Computed values

| crystal | space group | case | functional | work function φ [eV] |
|---|---|---|---|---|
| Zr<sub>4</sub>AlC<sub>3</sub>(10-10) | P6<sub>3</sub>/mmc, no. 194 | - | r2SCAN | 3.32 |
| MnAu4 | I4/m | (121) surface | r2SCAN | 4.89 |
| Pd<sub>2</sub>Al(210) | Pnma, no. 62 | - | r2SCAN | 4.71 |
| ThMnCo4 | P-6m2 | (11-21) surface | r2SCAN | 3.76 |